Pb3Ti2SnO9 in P4mm (-2.4% biaxial strain in (001), no Poisson relaxation) was studied in r2SCAN meta-GGA, where its mean distance to the nearest neighbour equals 2.035 Å, its shortest distance from Ti to its first shell of neighbours equals 1.800 Å and its longest distance from Ti to its first shell of neighbours equals 2.252 Å.

BSc2N3 in P3m1 was studied in DFT (PBE), where its electron effective mass equals 1.19 m_e.

Within DFT (PBEsol), CsKHfF6 in P3m1 is found to have a volume of 18 Å³/atom.

Pd2Au in Immm (+4.5% shear deformation between [100] and [010]) was studied in EAM (force field) (remark: without LO-TO splitting), where its highest zone-center phonon equals 171 cm-1.

Y2Ni2BiSb in R3m was studied in DFT (PBE) (remark: doubtful: it includes the strain energy of another functional's geometry), where its formation energy equals -0.8 eV/atom.

Within rVV10, TaW3Se4Te4 in P3m1 is found to have a density of states within about 0.4 eV of the Fermi level of 0.243 states/eV per atom.

Within PET-OMat-S (machine-learned potential), SnSi3C4 in Amm2 (+3% uniaxial strain along [001]) is found to have an energy relative to the unstrained cell of 8.683 meV/atom and a uniaxial stress, positive in tension of 7.968 GPa.

Within DFT (PBE), W3MoGe3Si5 in Cm (-0.8% uniaxial strain along [001]) is found to have a longest distance from W to its first shell of neighbours of 2.725 Å and a mean transverse strain of 0.117 %.